DFT results

Calculations on the band of the bend of OH bonded to Si (the higher in wavenumber of 2 such; 2 modes per cell) at the reacting site after the step O-SiMe3* + Sn(NMe2)4 → O-Sn(NMe2)3* + SiMe3(NMe2) (earlier: SiMe3(NMe2) binds at O-H and loses NMe2 as HNMe2) on α-cristobalite SiO2(101) with 4.9 single silanols per nm² (1.6 nm² cell) with DFT (PBEsol) (remark: not checked against measurements; the product may have lower forms) yield an infrared intensity per cell for polarization perpendicular to the surface of 22 km/mol.

Calculations on the band of the Si-H stretch of SiH bonded to three Si (2 modes per cell) beside the reacting site before the step B2H6(g) → BH3* + BH3(g) (at two neighbouring top atoms (bare Si and bare Si)) on otherwise hydrogen-covered silicon (111) face (cell covering 1.2 square nanometres) with rev-vdW-DF2 (remark: not checked against measurements) yield an infrared intensity per cell for polarization perpendicular to the surface of 27 km/mol.